First-principles data

Within r²SCAN+rVV10, SiSe (space group P2_1/c) is found to have a volume of 24.5 A^3/atom.

K3SbTe3 (space group P2_13) was studied in Boltzmann equation in r²SCAN, where its coherence fraction κC/(κP + κC) at room temperature from r2SCAN BTE calculations equals 33.03 %, its lattice thermal conductivity anisotropy ratio κ_max/κ_min at room temperature (BTE, r2SCAN) equals 1.00, its lattice thermal conductivity along the least conductive direction at room temperature (BTE, r2SCAN) equals 0.24 W m⁻¹ K⁻¹, its average frequency-normalised phonon broadening at room temperature at the r2SCAN level equals 6.2 % and its κl,avg at room temperature (r²SCAN) equals 0.239 W m⁻¹ K⁻¹.

Within r²SCAN, the (110) surface of BaSrInSbO6 (space group F-43m) is found to have a surface formation energy of 1.52 J m⁻².

Within Boltzmann equation in r²SCAN, Ag2FeSnTe4 (space group I-42m) (remark: without scattering by spins) is found to have a lattice thermal conductivity anisotropy ratio κ_max/κ_min at room temperature (BTE, r2SCAN) of 1.34, a lattice thermal conductivity along the least conductive direction at room temperature (BTE, r2SCAN) of 1.75 W m⁻¹ K⁻¹ and a r2SCAN BTE lattice thermal conductivity at room temperature, averaged over x, y and z of 2.15 W m⁻¹ K⁻¹.

ZnMnCr4S8 (space group F-43m) was studied in Boltzmann equation in r²SCAN (remark: without scattering by spins), where its lattice thermal conductivity anisotropy ratio κ_max/κ_min at room temperature (BTE, r2SCAN) equals 1.00, its lattice thermal conductivity along the least conductive direction at room temperature (BTE, r2SCAN) equals 17.07 W m⁻¹ K⁻¹ and its κl,avg at room temperature (r²SCAN) equals 17.1 W m⁻¹ K⁻¹.

Hg2TeO5 (space group Pna2_1) was studied in HSE06, with r²SCAN's spin-orbit correction, where its calculated energy gap of the photodiode's absorbing layer equals 1.85 eV.

Within r²SCAN, Y3Sb2Te (space group P-3m1) is found to have a shear modulus of elasticity of 39 GPa and a Young modulus of 97 GPa.

CsNa2P (space group Pmmn) was studied in BSE on r²SCAN, where its phosphorus K-edge XANES linear dichroic signal equals 0.19 Mb and its BSE core-exciton binding energy of the first P K-edge peak equals -1.1 eV.

SrBi2O4 (space group C2/m) was studied in r²SCAN+rVV10, where its LTC in the direction of easiest heat flow at room temperature from the phonon Boltzmann equation at the r2SCAN level equals 4.94 W m⁻¹ K⁻¹.

Within r²SCAN, CsMgP (space group P4/nmm) is found to have a LTC in the direction of easiest heat flow at room temperature from the phonon Boltzmann equation at the r2SCAN level of 4.47 W m⁻¹ K⁻¹.

Within r²SCAN, Tl2TiS4 (space group Pbca) is found to have a total magnetic moment per atom of 0.00 μB per atom.

ZnBiSb (space group P1) was studied in Meep, on r²SCAN, where its wire-grid polarizer extinction ratio at 193 nm equals 8.0 dB and its wire grid polarizer transmission (193 nm) equals 27 %.

ordered Hg0.25Cd0.75Se (space group P-43m) was studied in r²SCAN+rVV10, where its lattice thermal conductivity κa at room temperature from r2SCAN BTE calculations equals 1.19 W m⁻¹ K⁻¹, its lattice contribution to the thermal conductivity along b at room temperature (Boltzmann transport, r2SCAN meta-GGA) equals 1.19 W m⁻¹ K⁻¹, its κL,c(300 K) from DFT (r2SCAN) + phonon BTE equals 1.19 W m⁻¹ K⁻¹, its mean free path above which phonons carry half of the heat at room temperature (Boltzmann transport, r²SCAN) equals 8.0 nm, its r2SCAN-BTE orientationally averaged lattice thermal conductivity at room temperature in the isotopically pure limit equals 1.19 W m⁻¹ K⁻¹ and its proportion of heat-carrying phonon scattering due to four-phonon interactions in an r2SCAN BTE calculation at room temperature equals 44.9 %.

Ti2NbCo3 (space group Imma) was studied in r²SCAN, where its volume equals 13.8 A^3/atom.

Within perturbation theory (r²SCAN), Na2ZnSiO4 (space group Pc) (temperature: 600, bands: hse06, carriers: electrons, doping: 19) is found to have a high-frequency dielectric constant ε∞ used in the AMSET calculation of 2.6.

Within HSE06, Y2ZrO5 (space group C2/c) is found to have a calculated bandgap of 4.80 eV.

ScVSi (space group P4/nmm) was studied in r²SCAN, where its E_f equals -0.69 eV/atom.

Ba2IrSiO6 (space group Fm-3m) was studied in r²SCAN (remark: the magnetic order is undecided), where its maximum atomic magnetic moment μ_max equals 0.38 μB, its saturation magnetization equals 0.10 T, its magnitude of the spin polarisation of the Fermi-level density of states equals 54 % and its lowest energy among non-FM spin configurations, referenced to FM equals 3 meV per magnetic atom.

AcPd2Ge2 (space group C2/c) was studied in r²SCAN, where its volume equals 21.3 A^3/atom.

The (041) surface of Ca2InN (space group Cmcm) was studied in r²SCAN, where its work function Φ equals 3.03 eV.

Within AMSET without the carriers' screening of phonons (r²SCAN's bands fitted to HSE06's, with spin-orbit coupling), Cu2ZnSiSe3S (space group Cm) is found to have a POP share of the total hole scattering rate at 900 K (pure crystal) of 96 %, a best-to-worst-axis S²σ ratio at 900 K from AMSET, at the hole concentration that maximises the best-axis S²σ of 1.6, an AMSET best-axis power factor S²σ at optimal hole doping at 900 K of 32.7 μW/(cm K²), an AMSET electrical conductivity at 900 K for a hole concentration of 10¹⁹ cm⁻³ of 16 S/cm and a μp from AMSET at 900 K and 10¹⁹ holes/cm³ of 10 cm2/V·s.

Within MPB, on r²SCAN with the gap of HSE06, Bi3SbO7 (space group P-1) is found to have a shortest wavelength with anomalous dispersion in a waveguide of 648 nm.

La3Pd4Zn7 (space group Immm) was studied in r²SCAN, where its shear modulus of elasticity equals 21 GPa and its Young modulus equals 59 GPa.

CaNb2O4 (space group Pbcn) was studied in r²SCAN, where its total magnetic moment per atom equals 0.00 μB per atom.